Relaxed structures from a DFT study of a Ge vacancy near the interface of SiO2 on Si0.75Ge0.25(110) strained to Si

They can include metastable forms and reference structures, such as a clean host or a free molecule. Learned potentials proposed many of the starting structures, and made any amorphous part.

A periodic cell (Ge23H6O73Si128, charge -2), relaxed in r2SCAN:
230
Lattice="10.8886 0 0 0 11.5491 0 -0.1192 0.8476 31.2664" pbc="T T T"
Si 1.517 4.102 0.566
Si 7.99 6.084 0.647
Si 1.502 0.324 0.655
Si 7.955 2.163 0.661
Si 2.872 6.045 0.703
Si 1.468 7.906 0.69
Si 2.738 9.885 0.743
Si 2.907 2.208 0.8
Si 8.084 9.938 0.834
Si 6.645 0.22 0.874
Si 6.705 4.14 0.862
Si 6.725 8.035 0.87
Si 0.023 0.298 2.545
Si 9.514 2.203 2.486
Si 0.034 4.126 2.474
Si 9.505 6.027 2.483
Ge 0.023 7.956 2.609
Si 4.041 6.051 2.733
Si 4.002 9.906 2.731
Si 9.54 9.931 2.655
Si 5.362 0.251 2.803
Si 4.058 2.184 2.812
Ge 5.418 4.125 2.834
Ge 5.41 7.997 2.823
Si 8.171 2.199 4.496
Si 1.307 4.156 4.508
Si 8.214 6.046 4.518
Si 1.265 0.256 4.587
Si 2.687 6.049 4.632
Ge 8.181 9.914 4.644
Si 6.778 0.308 4.655
Ge 2.628 2.196 4.674
Si 6.862 4.135 4.69
Si 1.308 7.941 4.654
Si 6.837 7.94 4.707
Ge 2.684 9.879 4.692
Si 10.855 0.244 6.54
Ge 9.477 2.179 6.512
Ge -0.007 4.168 6.497
Si 4.089 6.047 6.55
Si 9.478 6.079 6.503
Si 5.434 0.272 6.603
Si 5.479 4.152 6.597
Si -0.02 7.963 6.591
Si 4.139 9.866 6.629
Si 9.522 9.88 6.614
Ge 4.033 2.249 6.664
Si 5.53 7.917 6.669
Ge 1.352 0.298 8.504
Si 8.098 2.155 8.485
Si 6.818 4.113 8.509
Ge 2.677 6.085 8.494
Si 2.739 9.876 8.521
Si 8.168 9.853 8.544
Si 6.792 11.772 8.507
Si 2.595 2.322 8.594
Si 1.158 4.236 8.598
Si 6.929 7.852 8.619
Si 1.296 8.037 8.559
Ge 8.457 5.873 8.677
Si 10.822 0.332 10.44
Si 9.476 2.32 10.388
Si 10.361 4.564 10.368
Si 4.072 6.079 10.431
Si 10.762 7.819 10.434
Si 9.59 9.871 10.42
Ge 5.38 11.821 10.447
Si 3.985 2.237 10.469
Ge 5.435 4.126 10.468
Si 5.486 7.942 10.484
Si 4.065 9.84 10.474
Ge 8.431 5.897 12.123
Si 1.119 4.246 12.217
Si 8.101 2.177 12.3
Si 2.566 2.3 12.334
Ge 2.625 6.107 12.329
Si 1.265 8.075 12.326
Ge 8.168 9.859 12.346
Si 1.347 11.845 12.33
Si 6.821 4.126 12.418
Si 6.894 7.847 12.368
Si 2.705 9.915 12.404
Si 6.777 11.806 12.387
Si 4.002 2.214 14.239
Ge 9.521 2.234 14.218
Si 5.413 4.082 14.296
Si 0.001 4.184 14.283
Ge 4.091 6.077 14.29
Si 9.501 6.067 14.264
Si -0.032 7.975 14.308
Si 5.492 7.998 14.313
Si 4.074 9.905 14.338
Si 9.483 9.864 14.348
Ge 0.009 11.787 14.321
Si 5.389 11.851 14.28
Si 1.464 4.104 16.126
Si 2.776 2.17 16.231
Ge 8.199 2.208 16.241
Si 6.731 4.104 16.234
Si 2.733 6.045 16.239
Ge 8.075 6.067 16.174
Si 8.063 9.924 16.231
Si 6.738 11.852 16.221
Ge 1.304 7.98 16.319
Si 2.738 9.911 16.333
Si 1.366 11.839 16.301
Si 6.684 8.024 16.359
Si 0.192 4.201 18.038
Si 9.514 5.941 18.03
Si 9.67 2.331 18.144
Si 9.401 9.982 18.138
Si 4.112 2.187 18.183
Si 5.448 4.112 18.204
Si 4.035 5.992 18.181
Si 10.66 7.983 18.211
Si -0.027 11.813 18.224
Si 5.451 11.805 18.188
Si 5.287 7.95 18.338
Si 4.003 9.977 18.352
H 3.191 2.181 19.362
O 8.656 2.748 19.39
O 8.626 5.503 19.368
O 1.036 4.34 19.477
O 6.429 11.741 19.527
O 6.397 4.103 19.572
O 3.114 5.979 19.557
O 8.536 10.12 19.553
O 0.841 11.594 19.62
O 3.12 10.277 19.74
O 6.102 7.679 19.784
Si 7.975 4.123 19.914
Si 1.905 5.345 20.405
Si 7.426 10.87 20.442
Si 0.27 7.933 20.488
Si 1.765 10.651 20.555
O 1.009 6.561 20.987
O 1.068 9.26 20.991
H 9.844 7.96 21.163
Si 6.117 8.198 21.303
O 6.657 9.724 21.301
O 8.243 4.121 21.492
O 8.079 11.9 21.513
O 2.487 4.527 21.67
O 1.966 11.46 21.942
O 4.641 8.225 21.997
O 6.992 7.223 22.288
O 3.086 2.112 22.592
O 4.944 3.99 22.576
Si 3.345 3.703 22.729
Si 8.719 4.597 22.933
Si 7.691 0.836 23.001
O 6.593 2.014 23.013
O 9.188 6.156 23.01
Si 2.079 0.976 23.145
O 9.963 3.716 23.446
Si 8.109 7.278 23.475
O 0.697 1.677 23.631
Si 6.078 3.422 23.599
Si 4.462 8.34 23.6
O 8.432 8.871 23.654
O 9.016 1.281 23.79
O 7.368 4.377 23.829
O 7.013 11.165 23.786
O 3.229 9.291 23.982
Si 10.206 2.291 24.177
O 4.123 6.87 24.215
O 2.927 4.068 24.266
O 5.837 8.915 24.255
Si 7.242 9.713 24.408
O 2.678 11.782 24.462
H 0.406 9.179 24.806
O 0.801 10.052 24.84
O 5.334 3.281 25.043
O 7.838 6.857 25.043
Si 2.399 10.268 24.972
Si 3.885 3.806 25.556
Si 3.612 6.708 25.749
O 10.131 2.543 25.786
O 2.009 6.979 25.849
O 7.619 9.927 25.966
O 10.298 7.17 26.128
O 9.085 4.893 26.338
O 3.995 5.24 26.312
Si 8.816 6.488 26.286
O 3.253 2.689 26.518
O 2.883 10.031 26.507
H 6.707 12.261 26.49
O 4.378 7.849 26.586
Si 0.814 7.048 26.937
Si 9.474 3.448 26.961
Si 6.797 10.892 26.996
O 5.33 10.279 27.17
Si 4.089 9.28 27.288
O 8.142 2.808 27.634
O 8.137 7.053 27.634
O 1.385 1.317 27.812
O 0.891 5.763 27.883
O 1.024 8.313 27.903
Si 2.663 2.289 27.958
O 10.495 3.594 28.212
O 7.5 10.877 28.448
O 9.881 12.036 28.57
O 2.193 3.644 28.717
O 9.703 9.435 28.725
O 3.765 1.499 28.844
Si 0.808 4.473 28.835
O 3.879 8.904 28.849
O 7.4 4.964 28.915
Si 7.467 3.365 29.006
Si 7.432 6.563 29.003
Si 0.555 12.133 28.988
O 5.94 2.859 29.083
O 5.921 7.151 29.081
Si 0.377 9.19 29.083
O 1.133 10.624 29.133
Si 8.949 10.817 29.117
Si 4.816 2.077 29.934
Si 4.777 8 29.867
O 8.321 2.922 30.318
O 8.324 6.997 30.292
O 0.679 1.337 30.413
O 0.568 4.879 30.377
O 0.5 8.523 30.542
O 3.78 6.999 30.657
O 8.869 10.907 30.717
O 5.541 0.919 30.791
O 3.998 3.058 30.922
O 5.537 9.005 30.872
H 3.558 10.749 30.863
H 5.621 5.026 30.999

A periodic cell (Ge23H6O73Si128, charge -2), relaxed in r2SCAN:
230
Lattice="10.8886 0 0 0 11.5491 0 -0.1192 0.8476 31.2664" pbc="T T T"
Si 1.515 4.101 0.567
Si 7.988 6.083 0.646
Si 1.5 0.324 0.654
Si 7.952 2.164 0.66
Si 2.87 6.044 0.704
Si 1.467 7.905 0.689
Si 2.736 9.884 0.742
Si 2.905 2.207 0.8
Si 8.083 9.937 0.833
Si 6.644 0.22 0.873
Si 6.702 4.14 0.862
Si 6.723 8.035 0.87
Si 0.021 0.299 2.544
Si 9.511 2.203 2.485
Si 0.032 4.126 2.475
Si 9.503 6.027 2.482
Ge 0.021 7.956 2.608
Si 4.039 6.05 2.735
Si 4.001 9.906 2.729
Si 9.538 9.931 2.655
Si 5.36 0.251 2.802
Si 4.056 2.183 2.812
Ge 5.416 4.125 2.835
Ge 5.408 7.996 2.823
Si 8.169 2.2 4.496
Si 1.304 4.157 4.51
Si 8.213 6.046 4.517
Si 1.264 0.258 4.586
Si 2.686 6.05 4.633
Ge 8.179 9.914 4.644
Si 6.776 0.308 4.655
Ge 2.627 2.198 4.675
Si 6.86 4.137 4.691
Si 1.306 7.942 4.653
Si 6.835 7.941 4.707
Ge 2.682 9.88 4.69
Si 10.854 0.245 6.54
Ge 9.475 2.18 6.512
Ge -0.012 4.17 6.499
Si 9.476 6.083 6.501
Si 5.431 0.273 6.602
Si 5.482 4.157 6.601
Si 4.086 6.049 6.553
Si -0.022 7.965 6.59
Si 4.134 9.868 6.628
Si 9.521 9.882 6.613
Ge 4.035 2.253 6.664
Si 5.527 7.92 6.668
Ge 1.353 0.298 8.501
Si 8.095 2.159 8.484
Si 6.827 4.124 8.513
Ge 2.671 6.087 8.498
Si 2.735 9.874 8.522
Si 8.165 9.859 8.543
Si 6.788 11.776 8.505
Si 2.598 2.321 8.594
Si 1.159 4.232 8.598
Si 6.926 7.858 8.616
Si 1.285 8.037 8.563
Ge 8.467 5.891 8.681
Si 10.828 0.329 10.44
Si 9.471 2.297 10.39
Si 10.374 4.513 10.379
Si 4.072 6.081 10.432
Si 10.739 7.835 10.434
Si 9.585 9.885 10.42
Ge 5.378 11.822 10.447
Si 3.987 2.24 10.47
Ge 5.438 4.13 10.468
Si 5.485 7.945 10.483
Si 4.063 9.841 10.473
Ge 8.444 5.908 12.118
Si 1.125 4.236 12.225
Si 8.099 2.176 12.303
Si 2.572 2.294 12.338
Ge 2.621 6.107 12.326
Si 1.254 8.072 12.322
Ge 8.166 9.863 12.348
Si 1.349 11.843 12.333
Si 6.829 4.133 12.414
Si 6.895 7.849 12.366
Si 2.702 9.909 12.403
Si 6.773 11.807 12.389
Si 4.007 2.213 14.242
Ge 9.52 2.231 14.22
Si 5.417 4.083 14.293
Si -0.001 4.181 14.286
Ge 4.089 6.075 14.288
Si 9.501 6.066 14.265
Si -0.033 7.974 14.309
Si 5.492 7.996 14.312
Si 4.072 9.9 14.338
Si 9.481 9.863 14.349
Ge 0.01 11.784 14.322
Si 5.387 11.848 14.283
Si 1.464 4.101 16.128
Si 2.778 2.169 16.232
Ge 8.197 2.204 16.242
Si 6.731 4.101 16.234
Si 2.733 6.042 16.24
Ge 8.075 6.064 16.176
Si 8.063 9.921 16.232
Si 6.737 11.848 16.222
Ge 1.304 7.978 16.32
Si 2.737 9.908 16.334
Si 1.367 11.837 16.301
Si 6.683 8.021 16.359
Si 0.191 4.199 18.039
Si 9.514 5.939 18.031
Si 9.669 2.329 18.144
Si 9.401 9.98 18.139
Si 4.113 2.185 18.185
Si 5.45 4.11 18.204
Si 4.035 5.988 18.181
Si 10.66 7.981 18.212
Si -0.027 11.812 18.223
Si 5.449 11.802 18.188
Si 5.285 7.948 18.34
Si 4.001 9.975 18.353
H 3.192 2.18 19.365
O 8.654 2.745 19.39
O 8.627 5.501 19.37
O 1.034 4.339 19.479
O 6.427 11.736 19.527
O 6.398 4.103 19.572
O 3.12 5.969 19.561
O 8.536 10.118 19.555
O 0.842 11.595 19.619
O 3.12 10.277 19.742
O 6.098 7.678 19.787
Si 7.975 4.122 19.915
Si 1.905 5.342 20.406
Si 7.425 10.868 20.443
Si 0.271 7.932 20.489
Si 1.764 10.652 20.556
O 1.015 6.562 20.986
O 1.065 9.261 20.991
H 9.846 7.957 21.165
Si 6.113 8.198 21.306
O 6.658 9.722 21.303
O 8.246 4.117 21.492
O 8.077 11.899 21.512
O 2.482 4.522 21.674
O 1.963 11.462 21.942
O 4.636 8.228 21.998
O 6.984 7.221 22.293
O 3.092 2.109 22.593
O 4.944 3.991 22.576
Si 3.346 3.701 22.73
Si 8.719 4.598 22.933
Si 7.694 0.837 23
O 6.596 2.015 23.013
O 9.185 6.158 23.007
Si 2.081 0.976 23.146
O 9.964 3.721 23.449
Si 8.106 7.277 23.476
O 0.703 1.684 23.635
Si 6.079 3.423 23.598
Si 4.457 8.341 23.602
O 8.426 8.871 23.654
O 9.024 1.281 23.78
O 7.368 4.378 23.828
O 7.017 11.168 23.788
O 3.217 9.284 23.983
Si 10.208 2.293 24.177
O 4.125 6.869 24.217
O 2.928 4.066 24.267
O 5.829 8.924 24.256
Si 7.238 9.714 24.408
O 2.68 11.779 24.461
H 0.39 9.191 24.827
O 0.796 10.06 24.844
O 5.335 3.281 25.043
O 7.837 6.856 25.043
Si 2.394 10.267 24.974
Si 3.886 3.805 25.556
Si 3.611 6.707 25.75
O 10.127 2.543 25.785
O 2.008 6.975 25.849
O 7.614 9.924 25.968
O 10.296 7.173 26.129
O 9.086 4.894 26.34
O 3.995 5.239 26.313
Si 8.816 6.489 26.287
O 3.255 2.687 26.518
O 2.881 10.03 26.508
H 6.706 12.259 26.493
O 4.375 7.848 26.588
Si 0.812 7.047 26.937
Si 9.473 3.448 26.961
Si 6.794 10.889 26.999
O 5.327 10.277 27.175
Si 4.086 9.279 27.29
O 8.139 2.809 27.633
O 8.135 7.053 27.634
O 1.383 1.317 27.81
O 0.885 5.762 27.884
O 1.026 8.312 27.903
Si 2.661 2.288 27.958
O 10.493 3.591 28.213
O 7.499 10.872 28.45
O 9.879 12.034 28.569
O 2.191 3.644 28.715
O 9.704 9.434 28.724
O 3.762 1.498 28.844
Si 0.806 4.471 28.835
O 7.394 4.964 28.913
O 3.874 8.902 28.85
Si 7.463 3.366 29.005
Si 7.429 6.563 29.002
Si 0.553 12.132 28.987
O 5.938 2.857 29.082
O 5.919 7.153 29.081
Si 0.378 9.189 29.082
O 1.132 10.623 29.133
Si 8.949 10.815 29.117
Si 4.814 2.076 29.934
Si 4.774 8 29.867
O 8.319 2.924 30.317
O 8.321 6.996 30.291
O 0.678 1.337 30.412
O 0.566 4.877 30.377
O 0.5 8.521 30.54
O 3.779 6.998 30.658
O 8.87 10.905 30.717
O 5.54 0.917 30.79
O 3.996 3.056 30.922
O 5.533 9.006 30.873
H 3.556 10.75 30.862
H 5.618 5.025 31

A periodic cell (Ge23H6O73Si128, charge +3, net moment 1 μB), relaxed in r2SCAN:
230
Lattice="10.8886 0 0 0 11.5491 0 -0.1192 0.8476 31.2664" pbc="T T T"
Si 1.507 4.095 0.523
Si 1.507 0.331 0.593
Si 7.962 2.154 0.618
Si 7.984 6.082 0.632
Si 1.468 7.904 0.625
Si 2.88 6.029 0.664
Si 2.745 9.879 0.683
Si 6.631 0.225 0.843
Si 2.926 2.206 0.76
Si 6.698 4.139 0.828
Si 6.713 8.056 0.83
Si 8.101 9.947 0.782
Si 0.034 4.119 2.443
Si 0.039 0.303 2.5
Si 9.506 2.205 2.452
Si 9.502 6.036 2.488
Ge 0.035 7.95 2.558
Si 9.552 9.939 2.61
Si 4.036 6.056 2.704
Si 3.989 9.911 2.682
Si 5.361 0.243 2.779
Si 4.055 2.196 2.786
Ge 5.433 4.122 2.807
Ge 5.418 7.99 2.796
Si 1.266 0.278 4.54
Si 8.168 2.186 4.454
Si 1.296 4.168 4.471
Si 8.21 6.042 4.531
Si 6.778 0.295 4.62
Si 2.69 6.043 4.6
Si 1.31 7.948 4.593
Ge 2.676 9.885 4.642
Ge 8.195 9.907 4.591
Ge 2.643 2.209 4.654
Si 6.867 4.136 4.674
Si 6.836 7.955 4.681
Si 10.86 0.241 6.493
Ge 9.469 2.175 6.468
Ge -0.013 4.143 6.468
Si 4.096 6.047 6.509
Si 9.516 6.094 6.526
Si -0.02 7.981 6.523
Si 5.445 0.256 6.566
Ge 4.087 2.242 6.618
Si 5.516 4.172 6.587
Si 5.478 7.947 6.598
Si 4.093 9.883 6.586
Si 9.514 9.898 6.569
Ge 1.332 0.265 8.463
Si 6.769 0.279 8.487
Si 8.127 2.182 8.455
Si 1.307 4.132 8.467
Ge 2.726 6.042 8.469
Si 1.308 7.961 8.458
Si 2.715 9.856 8.512
Si 8.136 9.917 8.481
Si 2.685 2.215 8.551
Si 6.845 4.142 8.551
Ge 8.264 6.089 8.586
Si 6.794 8.003 8.575
Si 9.456 2.188 10.39
Si -0.021 4.06 10.387
Si 4.067 6.081 10.432
Si -0.04 7.998 10.389
Si 9.456 9.885 10.412
Si -0.025 11.8 10.435
Ge 5.391 11.803 10.444
Si 4.001 2.202 10.469
Ge 5.408 4.119 10.456
Si 5.414 7.982 10.476
Si 4.01 9.86 10.47
Si 8.128 2.168 12.334
Si 1.279 4.122 12.337
Si 2.648 2.174 12.374
Si 6.765 4.059 12.407
Ge 2.672 6.051 12.352
Si 1.245 7.961 12.386
Si 6.721 8.021 12.428
Si 2.657 9.869 12.393
Ge 8.151 9.908 12.405
Si 1.315 11.795 12.365
Si 6.745 11.831 12.405
Ge 8.046 6.045 12.542
Si 4.019 2.171 14.295
Ge 9.499 2.2 14.269
Si 0.016 4.108 14.309
Si 5.399 4.066 14.348
Ge 4.078 6.058 14.339
Si 9.603 6.051 14.307
Si 5.374 11.809 14.31
Si -0.024 7.996 14.369
Si 5.401 8.02 14.407
Si 3.984 9.9 14.38
Si 9.469 9.867 14.39
Ge 0.007 11.773 14.365
Ge 8.037 6.046 16.143
Si 1.46 4.083 16.166
Si 6.712 11.819 16.249
Si 2.777 2.156 16.275
Ge 8.175 2.175 16.28
Si 6.719 4.076 16.278
Si 2.716 6.026 16.277
Si 8.056 9.911 16.265
Si 1.348 11.84 16.347
Ge 1.299 7.965 16.383
Si 6.676 8.021 16.392
Si 2.703 9.911 16.392
Si 9.518 5.933 18.013
Si 0.178 4.177 18.077
Si 4.1 2.169 18.234
Si 9.644 2.316 18.194
Si 4.017 5.986 18.225
Si 10.64 7.973 18.249
Si 9.395 9.971 18.177
Si 5.441 11.789 18.232
Si 5.42 4.101 18.267
Si -0.042 11.806 18.278
Si 5.283 7.933 18.394
Si 3.996 9.963 18.404
O 8.521 5.5 19.245
H 3.153 2.166 19.388
O 8.596 2.754 19.381
O 1.024 4.335 19.488
O 6.458 11.739 19.515
O 6.359 4.094 19.622
O 3.058 6.001 19.552
O 8.519 10.091 19.561
O 0.853 11.58 19.63
O 6.099 7.668 19.808
O 3.105 10.25 19.761
Si 7.946 4.14 19.933
Si 1.888 5.334 20.446
Si 7.429 10.865 20.475
Si 0.243 7.917 20.552
Si 1.761 10.642 20.603
O 0.969 6.537 21.01
O 1.043 9.25 20.996
H 9.792 7.955 21.163
Si 6.105 8.197 21.343
O 6.631 9.727 21.294
O 8.337 4.21 21.462
O 8.105 11.899 21.504
O 2.502 4.51 21.668
O 4.619 8.225 21.995
O 1.972 11.46 21.96
O 6.995 7.229 22.303
O 3.122 2.103 22.572
O 4.964 4.004 22.555
Si 3.375 3.692 22.735
Si 8.76 4.645 22.945
Si 7.721 0.861 22.997
O 6.643 2.055 22.958
O 9.211 6.207 23.032
Si 2.108 0.99 23.163
O 9.993 3.747 23.443
Si 8.106 7.305 23.503
O 0.734 1.712 23.622
Si 6.107 3.443 23.576
Si 4.438 8.354 23.607
O 8.409 8.901 23.666
O 9.057 1.299 23.759
O 7.389 4.413 23.792
O 7.02 11.203 23.777
O 3.182 9.28 23.974
Si 10.237 2.313 24.163
O 4.139 6.876 24.216
O 5.808 8.965 24.236
O 2.956 4.058 24.265
Si 7.218 9.751 24.411
O 2.703 11.787 24.47
H 0.352 9.248 24.825
O 0.781 10.105 24.849
O 5.374 3.286 25.022
Si 2.383 10.277 24.973
O 7.827 6.876 25.062
Si 3.93 3.81 25.547
Si 3.635 6.704 25.749
O 10.15 2.551 25.773
O 2.03 6.961 25.853
O 7.572 9.963 25.975
O 10.309 7.171 26.112
O 9.084 4.899 26.331
O 4.033 5.239 26.311
Si 8.83 6.495 26.278
H 6.625 0.742 26.499
O 3.303 2.693 26.519
O 2.872 10.026 26.506
O 4.393 7.851 26.592
Si 9.485 3.453 26.934
Si 0.824 7.048 26.917
Si 6.75 10.924 27.003
Si 4.072 9.276 27.285
O 5.308 10.281 27.252
O 8.149 2.817 27.616
O 8.174 7.053 27.647
O 1.405 1.318 27.784
Si 2.676 2.297 27.933
O 0.889 5.788 27.905
O 1.02 8.328 27.877
O 10.495 3.592 28.201
O 7.487 10.93 28.45
O 9.889 12.056 28.538
O 2.196 3.64 28.718
O 9.688 9.451 28.724
Si 0.81 4.47 28.803
O 3.755 1.502 28.854
O 3.838 8.872 28.852
Si 0.562 12.14 28.943
Si 7.489 3.368 28.981
O 7.424 4.969 28.976
Si 7.456 6.569 28.993
Si 0.367 9.199 29.043
O 5.966 2.857 29.095
O 5.946 7.153 29.095
Si 8.946 10.848 29.073
O 1.124 10.63 29.151
Si 4.773 7.989 29.832
Si 4.825 2.077 29.906
O 8.342 2.912 30.308
O 8.333 7.021 30.309
O 0.678 1.349 30.384
O 0.557 4.855 30.368
O 0.492 8.51 30.511
O 3.807 6.972 30.661
O 8.88 10.953 30.693
O 5.525 0.908 30.789
H 3.591 10.76 30.829
O 4.037 3.066 30.93
O 5.508 9 30.87
H 5.588 5.022 30.995

A periodic cell (Ge23H6O73Si128, charge +4), relaxed in r2SCAN:
230
Lattice="10.8886 0 0 0 11.5491 0 -0.1192 0.8476 31.2664" pbc="T T T"
Si 1.499 4.095 0.514
Si 1.5 0.334 0.579
Si 7.966 2.151 0.61
Si 7.984 6.08 0.628
Si 1.462 7.905 0.616
Si 2.883 6.023 0.657
Si 2.745 9.877 0.673
Si 6.621 0.228 0.838
Si 2.93 2.202 0.752
Si 6.69 4.14 0.82
Si 6.702 8.064 0.825
Si 8.106 9.948 0.774
Si 9.502 2.206 2.448
Si 0.036 4.114 2.438
Si 0.042 0.3 2.493
Si 9.499 6.039 2.485
Ge 0.038 7.945 2.553
Si 9.55 9.942 2.605
Si 4.029 6.059 2.701
Si 3.979 9.915 2.675
Si 5.361 0.238 2.777
Si 4.048 2.202 2.783
Ge 5.44 4.117 2.805
Ge 5.419 7.986 2.797
Si 1.266 0.28 4.533
Si 8.169 2.181 4.45
Si 1.294 4.169 4.466
Si 8.214 6.039 4.531
Si 6.777 0.293 4.618
Si 2.692 6.038 4.6
Si 1.308 7.949 4.589
Ge 2.678 9.88 4.644
Ge 8.199 9.902 4.587
Ge 2.647 2.205 4.656
Si 6.867 4.138 4.675
Si 6.834 7.954 4.681
Si -0.024 0.235 6.492
Ge 9.469 2.173 6.463
Ge -0.009 4.137 6.467
Si 4.096 6.047 6.51
Si 9.523 6.091 6.52
Si -0.016 7.977 6.523
Si 5.448 0.252 6.565
Ge 4.092 2.24 6.619
Si 5.518 4.17 6.59
Si 5.48 7.943 6.601
Si 4.097 9.881 6.585
Si 9.514 9.897 6.567
Ge 1.334 0.264 8.463
Si 6.771 0.274 8.485
Si 8.128 2.176 8.454
Si 1.313 4.128 8.463
Ge 2.729 6.04 8.47
Si 1.312 7.963 8.457
Si 2.719 9.856 8.514
Si 8.139 9.911 8.482
Si 2.69 2.212 8.551
Si 6.851 4.141 8.551
Ge 8.279 6.082 8.585
Si 6.802 7.994 8.576
Si 9.451 2.182 10.391
Si -0.019 4.048 10.382
Si 4.071 6.081 10.432
Si -0.033 8.005 10.388
Si 9.456 9.885 10.413
Si -0.024 11.8 10.436
Ge 5.394 11.799 10.445
Si 4.005 2.2 10.469
Ge 5.413 4.115 10.459
Si 5.419 7.98 10.479
Si 4.014 9.858 10.47
Si 8.128 2.165 12.338
Si 1.28 4.126 12.336
Si 2.647 2.174 12.374
Si 6.761 4.055 12.415
Ge 2.676 6.049 12.355
Si 1.248 7.962 12.386
Si 6.718 8.023 12.438
Si 2.66 9.87 12.395
Ge 8.152 9.905 12.408
Si 1.316 11.795 12.367
Si 6.744 11.831 12.407
Ge 8.032 6.043 12.581
Si 4.013 2.173 14.299
Ge 9.498 2.198 14.272
Si 0.019 4.102 14.311
Si 9.612 6.05 14.314
Ge 4.078 6.059 14.342
Si 5.371 11.807 14.313
Si 5.396 4.061 14.356
Si -0.018 7.996 14.371
Si 5.397 8.022 14.415
Si 3.979 9.9 14.387
Si 9.47 9.869 14.393
Ge 0.01 11.77 14.369
Ge 8.034 6.043 16.139
Si 1.459 4.084 16.169
Si 2.777 2.152 16.284
Ge 8.177 2.171 16.284
Si 6.714 4.073 16.285
Si 2.718 6.023 16.279
Si 8.06 9.906 16.27
Si 6.71 11.818 16.251
Ge 1.299 7.968 16.389
Si 6.673 8.021 16.399
Si 2.703 9.912 16.399
Si 1.343 11.84 16.355
Si 9.517 5.934 18.014
Si 0.177 4.171 18.083
Si 4.097 2.165 18.243
Si 9.638 2.312 18.203
Si 4.011 5.986 18.231
Si 9.393 9.969 18.187
Si 5.448 11.786 18.237
Si 5.421 4.099 18.279
Si 10.643 7.968 18.254
Si -0.043 11.803 18.289
Si 5.286 7.932 18.404
Si 3.992 9.963 18.414
O 8.51 5.499 19.233
H 3.147 2.146 19.394
O 8.587 2.755 19.38
O 1.021 4.335 19.489
O 6.468 11.736 19.512
O 6.355 4.096 19.633
O 3.049 6.004 19.552
O 8.518 10.079 19.569
O 0.855 11.579 19.635
O 6.102 7.668 19.811
O 3.105 10.253 19.768
Si 7.944 4.142 19.939
Si 1.885 5.332 20.453
Si 7.431 10.861 20.483
Si 0.239 7.915 20.565
Si 1.761 10.643 20.614
O 0.962 6.533 21.015
O 1.044 9.248 20.997
H 9.786 7.957 21.168
O 6.623 9.729 21.296
Si 6.102 8.197 21.351
O 8.357 4.223 21.459
O 8.111 11.897 21.504
O 2.506 4.505 21.666
O 4.614 8.223 21.993
O 1.971 11.461 21.966
O 6.994 7.23 22.306
O 3.131 2.102 22.572
O 4.969 4.007 22.552
Si 3.381 3.691 22.736
Si 8.769 4.653 22.949
Si 7.727 0.866 22.998
O 6.654 2.062 22.95
O 9.215 6.217 23.037
Si 2.114 0.994 23.168
O 10 3.754 23.446
Si 8.105 7.31 23.507
O 0.744 1.722 23.624
Si 6.113 3.448 23.573
Si 4.432 8.357 23.605
O 8.404 8.906 23.668
O 9.067 1.303 23.752
O 7.393 4.42 23.787
O 7.023 11.211 23.779
O 3.172 9.277 23.971
Si 10.243 2.317 24.161
O 4.143 6.878 24.216
O 5.801 8.975 24.229
O 2.962 4.06 24.264
Si 7.212 9.757 24.411
O 2.707 11.789 24.474
H 0.346 9.256 24.805
O 0.775 10.113 24.847
O 5.38 3.289 25.019
Si 2.377 10.278 24.971
O 7.823 6.879 25.064
Si 3.937 3.814 25.545
Si 3.639 6.705 25.749
O 10.151 2.551 25.772
O 2.034 6.963 25.852
O 7.559 9.963 25.978
O 10.309 7.171 26.108
O 9.082 4.901 26.331
O 4.038 5.241 26.312
Si 8.83 6.497 26.274
H 6.618 0.748 26.498
O 3.31 2.695 26.517
O 2.864 10.025 26.505
O 4.395 7.854 26.593
Si 9.485 3.455 26.928
Si 0.824 7.048 26.91
Si 6.74 10.93 27.001
Si 4.066 9.28 27.281
O 5.296 10.292 27.26
O 8.147 2.821 27.613
O 8.177 7.055 27.647
O 1.408 1.314 27.776
Si 2.678 2.296 27.925
O 0.89 5.787 27.901
O 1.014 8.325 27.876
O 10.493 3.588 28.199
O 7.48 10.935 28.449
O 9.887 12.057 28.526
O 2.195 3.634 28.719
O 9.681 9.452 28.73
Si 0.81 4.467 28.793
O 3.755 1.501 28.851
O 3.83 8.873 28.85
Si 0.56 12.138 28.93
Si 7.492 3.373 28.976
O 7.43 4.974 28.992
Si 7.456 6.574 28.988
Si 0.361 9.198 29.036
O 5.97 2.861 29.099
O 5.943 7.152 29.092
Si 8.941 10.854 29.062
O 1.119 10.629 29.154
Si 4.769 7.989 29.82
Si 4.826 2.076 29.898
O 8.346 2.913 30.306
O 8.324 7.04 30.31
O 0.674 1.349 30.375
O 0.555 4.85 30.362
O 0.49 8.505 30.507
O 3.807 6.972 30.659
O 8.875 10.972 30.686
O 5.523 0.905 30.784
H 3.597 10.771 30.823
O 4.043 3.064 30.93
O 5.503 8.997 30.866
H 5.579 5.015 30.988
